1. gaseous RhH(CO)3, name: tricarbonylhydridorhodium: binary-encounter-Bethe (BEB) theory on G0W0 levels//ωB97X-D3(BJ) (remark: not checked against measurements) σ_max (total electron-impact ionization) 15.6 Å², electron impact energy at maximum σ_ion 86 eV